First-principles data

At the r2SCAN+rVV10 level, one vanadium atom on free-standing monolayer 1H-WS2 with a vacancy of one tungsten and all its six sulfur neighbours (at its adsorption site) shows a QB(V) of 0.94 e, a μ_V (Hirshfeld) of 2.35 μB, a total magnetisation of 1 μB and a shortest V–W distance d_min of 3.00 Å.
According to r2SCAN+rVV10, a single V atom on free-standing graphene with a divacancy co-doped by N and O alternating over its 4 rim sites (at its adsorption site) has a QB(V) of 1.36 e, a μ_V (Hirshfeld) of 2.76 μB, a total magnetisation of 3 μB, a shortest V–N distance d_min of 1.97 Å and a shortest V–O distance d_min of 2.01 Å.
According to r2SCAN (VASP), V on Si's site at the quadruple Shockley stacking fault (4,4) on (0001) in SiC in P63mc (4H polytype, Zhdanov numbers counted towards the Si face, charge +1) has a Bader charge of V at the site nearest the fault plane of 1.7 e, a distance from V on the site closest to the fault plane to its nearest C neighbor of 1.910 Å, an off-center displacement of V at the site closest to the fault plane of 0.01 Å, a net atomic charge of V from Bader analysis, far from the fault of 1.7 e, a d_min(V–C) far from the fault of 1.922 Å and an off-site shift Δr(V) at a site remote from the fault of 0.04 Å.